Calculated properties

tetragonal Al₃Ti (No. 139), vacancy–C complex (V_Al–Cᵢ), Al vacancy on the 4d site, D0_22 structure by r2SCAN (remark: not checked against measurements) → ΔEf relative to the most stable C site (Al-rich limit set by E_f = 0 for a native defect) 2.45 eV, ΔEf relative to the most stable C site (Ti-rich limit set by E_f = 0 for a native defect) 1.79 eV, ΔEf relative to the most stable C site (midpoint chemical potentials) 2.12 eV